Calculated properties

Q: What does r2SCAN+rVV10 give for N2 on clean Ta(110) (coverage 0.81 per nm², intact)?
A: The shortest N(adsorbate)-Ta(surface) bond length is 2.05 angstrom and the largest change in nitrogen-nitrogen bond length on adsorption is 0.251 angstrom.